Q: What does r2SCAN give for orthorhombic Mn3B4 in #71?
A: The mean on site force constant (Mn) is 237 N/m and the mean on site force constant (B) is 250 N/m.

Task: estimate the HSE06 result for the inner-shell 2p3/2 electrons of Ga atoms in α-Ga2O3.
Answer: binding energy from the valence band top 1111.71 eV